Computed values

r²SCAN+rVV10 predicts that a free-standing (100) film of 8 cation layers cut from tetragonal (P42/nmc) Hf0.5Zr0.5O2 (indexed on a 3.6 × 3.6 × 5.2 Å cell, Hf and Zr in alternate planes, with 3 × (O replaced by 2 F) on each face per 37 Å² cell) (remark: not checked against measurements; it may have no barrier to the lower form; only metastable) has a mean cation–anion bond length in cation layer 7 (numbered from the higher-vacuum-level side) of 2.139 angstrom and a mean cation–anion bond length in cation layer 8 (numbered from the higher-vacuum-level side) of 2.057 angstrom.
r²SCAN+rVV10 predicts that a free-standing ZrO2 slab (parent phase: polar orthorhombic Pca21, orientation: (011), cation layers: 8) (polar axis c, with 1 × (F⁻ added on the positive face and O replaced by F on the negative face) per 38 Å² cell) (remark: not checked against measurements) has a mean cation–anion bond length in cation layer 7 (numbered from the positively polarized face) of 2.150 angstrom and a mean cation–anion bond length in cation layer 8 (numbered from the positively polarized face) of 2.088 angstrom.